Simulation summary

PBEsol run on polar orthorhombic (Pca21) HfO2, pinned to the (001) surface mesh of the polar phase at -1% biaxial strain, own lowest-energy film orientation (remark: not checked against measurements) finished: computed band gap = 4.39 eV
r²SCAN run on amorphous In-Ga-Zn oxide (In:Ga:Zn = 2:1:1), O atom (neighbours Ga at 2.01 Å (which has 4 O), In at 2.14 Å (6 O), In at 2.23 Å (5 O), In at 2.35 Å (6 O); 2.87 Å from the defect) at an O vacancy (charge +1; the missing O was bonded to 1 In, 1 Ga and 1 Zn; nearest metals Ga at 1.8 Å, In at 2.3 Å, Zn at 2.6 Å, Ga at 3.4 Å and Zn at 3.5 Å) (remark: a learned potential made the glass; it may ionize in a larger cell; this form is never the stable one in HSE06) finished: s-channel spin population in the atom's projector augmented-wave sphere = 0.007 electrons, p component of the local spin magnetization in the PAW sphere = 0.036 electrons
LAK on r2SCAN geometries run on amorphous In-Ga-Zn-O (In:Ga:Zn = 1:1:2), O atom (bonded to 1 In and 2 Zn; 2.76 Å from the defect) at interstitial H (charge -1; as a hydroxyl; nearest metals Ga at 2.5 Å, Zn at 2.8 Å, In at 2.9 Å, Ga at 3.0 Å and Zn at 3.3 Å) (remark: such values missed their lab check; a learned potential made the glass; metals trap two of the electrons, and in HSE06 such forms are almost never as stable as charge +1; includes a lasting rearrangement of the glass) finished: electric quadrupole coupling constant C_Q of the O-17 nucleus = 2.99 MHz
rev-vdW-DF2 run on RuO3 adsorbate on Al-terminated RuAl(100) bearing 16.7 O atoms nm⁻², A = 1.07 nm² (remark: the surface itself rearranges; the layer rearranges into a lower form than its reference; an adsorbed state may be short-lived; the layer has a lower arrangement that the search missed) finished: Bader charge on the adsorbate (net) = -2.14 e, ΔΦ_ads = 0.57 eV, highest harmonic wavenumber of the adsorbate = 955 1/cm
ωB97M-V/SMD//B3LYP-D4 with 12 explicit outer waters and a learned potential's vibrations run on aqueous conversion of C10H17N2O8⁺ (singlet, protonated at amine N ×2 and carboxyl O ×3) to C10H17N2O8⁺ (singlet, closed by a hydrogen bond from an acidic OH to another of its oxygens, protonated at amine N and carboxyl O ×4), ligand, in any protonation state: ethylenediaminetetraacetate (remark: not checked against measurements; unsure by about 10 kJ/mol) finished: ΔG° at 25 °C = 9.0 kJ/mol
HSE06 on r2SCAN+rVV10 geometries run on freestanding (010)-oriented nonpolar Pbcn Hf0.5Zr0.5O2 thin film with a thickness of 6 cation layers, indices defined for lattice constants 4.9, 5.7, 5.2 Å, hafnium and zirconium occupying alternate planes, double-sided adsorption with 2 H2O per side in a 26 Å² cell (remark: not checked against measurements; it may have no barrier to the lower form; only metastable) finished: energy with respect to the bulk monoclinic (P21/c) phase and isolated H2O at 0 K = 78.6 meV per cation
r2SCAN-D4//ωB97X-D3(BJ) run on dissociative electron ionisation of an isolated C3H6 molecule giving neutral CH3CCH2, H⁺ and 2 outgoing electrons, parent molecule: propene finished: minimum energy thermochemically required for the reaction at 0 K = 17.91 eV
CCSD(T)//PBE0-D3(BJ) run on gas-phase reaction Ta((CH3)3CN)(N(CH3)2)3 → Ta(N(CH3)2)3 + (CH3)3CN (remark: not checked against measurements; a species has a lower, rearranged form) finished: enthalpy change for the reaction at 298 K = 601.4 kJ/mol
ωB97M-V//ωB97X-D3(BJ) run on reaction SnO2(g) + e⁻ → SnO⁺(g) + O⁻(g) + e⁻ (remark: not checked against measurements; unsure, as CCSD(T) disagrees) finished: minimum energy thermochemically required for the reaction at 0 K = 10.25 eV
rev-vdW-DF2 run on Mo(NH2)F/β-Mo2N(001) (mixed Mo/N termination) finished: shortest adsorbate-surface Mo-Mo bond length = 2.29 Å, shortest adsorbate-to-substrate F–Mo bond distance = 2.15 Å, shortest adsorbate-to-substrate N–Mo bond distance = 2.17 Å, Mo–F bond length in the adsorbate = 2.04 Å, Mo–N bond length in the adsorbate = 2.08 Å, N–H bond length in the adsorbate = 1.03 Å
RPBE//rev-vdW-DF2 run on reaction Ta((CH3)3CN)(N(CH3)2)3* + H* → Ta((CH3)3CN)(N(CH3)2)2* + HN(CH3)2* on Si-terminated TaSi2(10-12) (remark: this method puts whole depositions too far uphill) finished: ΔE of reaction with adsorbates at infinite separation = -0.95 eV
r2SCAN+rVV10 run on glassy Na2Si2O5, reaction Si-O + H2O → Si-OH + H-O of one molecule with one Si-O bond, lowest obtained in a survey of bonds of the same type (remark: this method missed its lab check on reaction energies; a learned potential made the glass; the search is unsure in glasses with a metal) finished: reaction energy ΔE referenced to the isolated molecule and the bare glass, negative if favorable = -1.45 eV